{"formula": "LiAu3", "sg": "Pm-3m", "xc": "SevenNet-l3i5 (machine-learned potential)", "bulk modulus B_0 [GPa]": 98}
{"formula": "HfTi3O8", "sg": "C222", "case": "uniaxially strained by +0.75% along [100]", "xc": "GFN1-xTB (tight binding)", "mean atomic volume [Å3/atom]": 10.8}
{"formula": "ZnGeN2 (zinc germanium nitride)", "sg": "P3m1", "xc": "DFT-PBE", "ΔE_f [eV atom⁻¹]": 0.03}
{"formula": "AlB4N3As2", "sg": "Cm", "xc": "GW (G0W0@PBEsol)", "calculated band-gap energy [eV]": 1.14}
{"formula": "CoNi2Cu", "sg": "P2/m", "xc": "SevenNet-l3i5 (machine-learned potential)", "ΔE_f [eV atom⁻¹]": 0.05}
{"formula": "GeSi2", "sg": "P-3m1", "xc": "DFT-PBE", "mean atomic volume [Å3/atom]": 21.4}
{"formula": "Mn3Ir", "sg": "P63/mmc", "xc": "DFT (LDA)", "mean atomic volume [Å3/atom]": 11.1}
{"formula": "RuPdIr2Ge4", "sg": "Pm", "xc": "DFT-PBE", "remark": "doubtful: it includes the strain energy of another functional's geometry", "ΔE_f [eV atom⁻¹]": -0.32}
{"formula": "NaCuO2 (sodium cuprate(III))", "sg": "P4/mmm", "xc": "DFT-PBEsol", "ΔE_f [eV atom⁻¹]": -0.80}
{"formula": "MgCu5S3Se3", "sg": "P3m1", "xc": "PET-MAD-S 1.6 (machine-learned potential)", "remark": "without LO-TO splitting", "maximum zone-center phonon frequency (no LO-TO splitting) [cm^-1]": 379}
{"formula": "TaInPCl", "case": "sheet, +1.5% biaxial strain in its plane", "xc": "DFT-PBE", "remark": "doubtful", "vacuum work function [eV]": 4.18}
{"formula": "IrPt3", "sg": "P4/mmm", "case": "+3.6% [100]/[001] shear strain", "xc": "DFT-PBE", "calculated band-gap energy [eV]": 0.00}